Crystal; System; Method; Remark; Reaction energy ΔE for taking up the ligand [eV]
MnCl2(10-14); reaction Mn* + Cl* + HBr(g) → MnBr* + HCl(g) at a top Mn atom (originally bonded to 5 Cl), 1.58 nm² cell; ωB97M-V//r2SCAN+rVV10; not checked against measurements; -0.12